PBE run on PdNi (space group Pmmn), spins ferromagnetic finished: lattice constant a = 2.703 Å, lattice constant b = 3.643 Å, lattice constant c = 5.408 Å, density = 10.30 g/cm³, mean distance to the nearest neighbour = 2.549 Å
rev-vdW-DF2 run on Ge₄SSe₂Te (space group Pm), +0.5% isotropic strain within the (001) plane finished: lattice constant a = 4.473 Å, lattice constant b = 3.939 Å, lattice constant c = 11.05 Å, density = 5.189 g/cm³, mean distance to the nearest neighbour = 2.560 Å, shortest distance from Ge to its first shell of neighbours = 2.410 Å